First-principles data

According to BEEF-vdW, the Ti_Ta defect in AlTa2C MAX phase (space group P6_3/mmc, hexagonal) (sublattice concentration 1/16) has a mean density of states in a window of roughly ±0.4 eV centred on E_F of 0.315 states/eV per atom.